Computed values

1. Ba/Nb-codoped Hf0.5Zr0.5O2 in the antipolar Pbca phase, 6.25 cation% Ba and 12.5 cation% Nb, zero stress, one Hf13Zr13Nb4Ba2O64 special quasirandom structure (SQS): DFT (PBEsol) (remark: not checked against measurements) energy relative to the polar o-phase (Pca2_1) -17.2 meV per formula unit